First-principles data

| Formula | Space group | System | Method | Electronic DOS in a window of about ±0.4 eV centered on the Fermi energy [states/eV per atom] |
|---|---|---|---|---|
| TiZrS3Se | P3m1, no. 156 | arsenic on the selenium site, 1 in every 4 substituted | rev-vdW-DF2 | 0.344 |
| TiCoGe2Si2 | R3m | neutral Ti interstitial, 24-atom cell | MS2 | 0.442 |
| δ′-Ti2N | I41/amd | C substituting for N, 10% C | LDA | 0.491 |
| Ti4C3N | Pm-3m, no. 221 | neutral titanium monovacancy (next to 4 C and 2 N), cell size N_atoms = 32 | PBEsol | 0.211 |